Computed values

At the optB88-vdW level, ZrN [P63/mmc] (+1.6% biaxial strain in the (0001) plane) shows a DOS near EF (about ±0.2 eV) of 0.272 states/eV per atom, an energy difference ΔE with respect to the unstrained lattice of 11.00 meV/atom and a ⟨σ∥⟩ (tension positive) of 8.905 GPa. According to LDA, ordered Zn₀.₂₅Cd₀.₇₅O [I4mm, no. 107] has a DOS near EF (about ±0.2 eV) of 0.112 states/eV per atom.